Simulation summary

Crystal & Space group & Method & CIE 1976 lightness & a* coordinate in CIELAB color space & CIELAB b* (+ yellow, − blue) & C* value in CIELAB color space \\
\hline
AgAl2Au7 & I4/mmm & r²SCAN & 93 & -2 & 12 & 12 \\
O2PbZr2 & I4/mmm & r²SCAN & 67 & -1 & -11 & 11 \\
AuZnZr2 & Amm2 & r²SCAN & 75 & 1 & 5 & 5 \\
Ca4GaSn3 & Pmm2 & r²SCAN & 74 & -4 & -1 & 5 \\
Ta2Rh6B & Fm-3m & r²SCAN & 80 & -3 & -4 & 5 \\
Al2Ni2Zn & P4/mbm & r²SCAN & 81 & 0.00 & 3 & 3 \\
PPdPt & Pnma & r²SCAN & 78 & 3 & 2 & 4 \\
Se5Ta & Cmcm & r²SCAN+rVV10 & 67 & 2 & 8 & 8 \\
MoNb4Ru & P4/mmm & r²SCAN & 83 & -1 & 1 & 1 \\
Ag2As2Ba & I4/mmm & r²SCAN & 72 & 0.00 & 6 & 6 \\
Ag2Ga6Sr & Immm & r²SCAN & 83 & -1 & 2 & 2 \\
AgAuSb & F-43m & r²SCAN & 66 & 6 & -16 & 18 \\
Mg3RuY & P21/m & r²SCAN & 81 & 1 & 1 & 1 \\
Ga4IrPtY2 & Amm2 & r²SCAN & 78 & 0.00 & 8 & 8 \\
AlGeRu2 & P4/mmm & r²SCAN & 66 & -3 & -10 & 11 \\
Hf4MgTe8 & R-3m & r²SCAN+rVV10 & 64 & 9 & 14 & 17 \\
Pd6SbSr2 & C2/m & r²SCAN & 76 & 4 & 3 & 5 \\
GePr2Rh3 & R-3m & r²SCAN & 80 & 2 & 3 & 3 \\
CaRh4Sn2Y & P-6m2 & r²SCAN & 79 & 3 & 2 & 3 \\
Au5Ge2La & Immm & r²SCAN & 77 & 4 & 1 & 4 \\
Bi2GaGe2Pt7 & I4/mmm & r²SCAN & 82 & -3 & -1 & 4 \\
Au4Ca3Sb2 & C2/m & r²SCAN & 79 & -3 & 1 & 3 \\
AgAl4Ba2Ga3 & P-4m2 & r²SCAN & 81 & 0.00 & -1 & 1 \\
IrZnBi & I4/mmm & r²SCAN & 81 & 2 & 3 & 4 \\